| Formula | Space group | System | Functional | K_0 [GPa] |
|---|---|---|---|---|
| Zr13Pd10Cu3Sn13 | P1, #1 | - | DFT-r2SCAN | 125 |
| Mg3IrO6 | Ia-3 | - | DFT-r2SCAN | 149 |
| BeGeO3 | P63cm | - | DFT-r2SCAN | 193 |
| SrSnAs | P4/nmm, #129 | - | DFT-PBEsol | 42 |
| Ca2Pd3O5 | P42/nmc, #137 | - | DFT-r2SCAN | 146 |
| CsScPt3 | P-3m1, #164 | - | r2SCAN+rVV10 | 26 |
| Zr7Co4ZnAs8 | P3m1, #156 | - | DFT-r2SCAN | 121 |
| Sc4Cr5Re2O28 | P1, #1 | - | r2SCAN+rVV10 | 16 |
| Ti2CuAu | P4/nmm, #129 | - | DFT-r2SCAN | 149 |
| ordered Ba0.5Ca0.5Sn | P21/m, #11 | - | DFT-r2SCAN | 35 |
| Mg2RhAgSb2 | I-42d | - | r2SCAN+rVV10 | 85 |
| AcInO3 | Imma, #74 | - | DFT-r2SCAN | 149 |
| Y2CrB6 | Pbam | - | DFT-r2SCAN | 187 |
| BaNbO3 | P63/mmc, #194 | - | DFT-r2SCAN | 156 |
| ErSnTe | P4/nmm | - | DFT-PBEsol | 65 |
| Cr12FeSi26 | I4/m | - | DFT-r2SCAN | 209 |
| Ag2ZnSnTe2S2 | Fmm2, #42 | - | r2SCAN+rVV10 | 54 |
| Al3SbI6 | P21, #4 | - | r2SCAN+rVV10 | 12 |
| Mg3N2 | R-3c, #167 | - | DFT-r2SCAN | 122 |
| CaAl2O4 | P21/c | - | DFT-r2SCAN | 90 |
| Sn5O6 | P21/c, #14 | - | DFT-r2SCAN | 25 |
| W2ReAl2 | Cmmm, #65 | - | DFT-r2SCAN | 233 |
| CePt8 | P-31m, #162 | - | DFT-r2SCAN | 225 |
| Li8ThO6 | R-3, #148 | - | DFT-r2SCAN | 83 |
| InGa7Sb8 | F-43m | - | r2SCAN+rVV10 | 54 |
| Ru5ZnAl7 | P4/nmm, #129 | - | DFT-r2SCAN | 187 |
| CaNi4O8 | P63/mmc, #194 | - | r2SCAN+U+rVV10 | 110 |
| Pt3In | I4/mmm, #139 | non-spin-polarized | DFT-r2SCAN | 212 |
| MnCo | P4/mmm, #123 | - | DFT-r2SCAN | 134 |
| LiTa4Se8 | C2/m | - | r2SCAN+rVV10 | 53 |
| Ba5Ru2O9I2 | R-3m | - | r2SCAN+rVV10 | 47 |
| K3VS4 | Pnma, #62 | - | r2SCAN+rVV10 | 23 |